Calculated properties

δ-NbNi3 (ε_biax = -0.8% in the (010) plane) was studied in DFT-r2SCAN, where its longest Nb bond length in the first coordination shell equals 2.599 Å and its strain perpendicular to the (010) plane equals 0.646 %.

Within QSGW, tetragonal In2GaF5 (I4mm, tetragonal) ([110] axis strained uniaxially by +2%) is found to have a theoretical VBM–CBM gap of 5.57 eV.

Within DFT-r2SCAN, trigonal SrZnSbH (P3m1, trigonal) is found to have a formation energy of -0.75 eV/atom.

Within DFT-r2SCAN, Na2AgNbO4 (I-42m) is found to have an average electron effective mass of 0.64 m_e.

Within RPA@r²SCAN, tetragonal RbCuC2 (P4/mmm, tetragonal) is found to have a formation energy of 0.20 eV/atom.

Within vdW-DF-C09, cubic ZrAgZn4 (F-43m, cubic) is found to have an electronic DOS in a window of about ±0.2 eV centered on the Fermi energy of 0.664 states/eV per atom.

Zn6SSe2Te3 (P3m1) was studied in DFT-HSE06, where its theoretical VBM–CBM gap equals 1.44 eV.

Within DFT-PBEsol, orthorhombic SiO2 (Ibam, orthorhombic) (under biaxial strain of -3.6% in the (010) plane, other dimensions fixed) is found to have a lowest zone-centre optic mode frequency (negative when imaginary) of -82.88 1/cm, an orientationally averaged electronic relative permittivity εr,∞ of 2.525 and a long-wavelength index of refraction (isotropic average) of 1.589. When unstrained SiO2 (amorphous) is measured, the electronic permittivity is 2.13 (293 K, square of refractive index). When unstrained SiO2 (amorphous, fused silica) is measured, the refractive index is 1.484 (at 313.2 nm).

InCdGaF6 (P312) (+3.6% biaxial strain in the (0001) plane) was studied in DFT-PBEsol, where its E_strain equals 12.16 meV atom⁻¹ and its half-trace of the in-plane stress tensor (compression negative) equals 3.277 GPa.

orthorhombic Nb2IrCo5 (Amm2, orthorhombic) was studied in DFT-r2SCAN, where its volume equals 12.3 Å^3/atom.

Mg4ZnS5 (I-4m2) was studied in DFT-PBEsol, where its formation energy equals -1.30 eV/atom.

Within evGW@r²SCAN, tetragonal LaSc2InN4 (I4/mmm, tetragonal) is found to have a theoretical VBM–CBM gap of 1.16 eV.

monoclinic InAuI2 (C2/m, monoclinic) ([100] axis strained uniaxially by +1%) was studied in DFT-r2SCAN, where its longest Au bond length in the first coordination shell equals 2.937 Å.

Within r²SCAN+SOC, Nb4Ni4SiGe3 (I4mm) (-0.75% uniaxial strain along [110]) is found to have an electronic DOS in a window of about ±0.4 eV centered on the Fermi energy of 0.689 states/eV per atom, an E_strain of 0.428 meV atom⁻¹ and a σ_uniaxial (tensile > 0) of -1.350 GPa.

tetragonal SrLa2Se2F4 (I4/mmm, tetragonal) was studied in r²SCAN+SOC, where its volume equals 19.2 Å^3/atom.

cubic TiAg2In (Fm-3m, cubic) was studied in DFT-r2SCAN, where its electron-phonon interaction constant lambda equals 0.336 and its electron mean free path at 300 K equals 5.166 nm.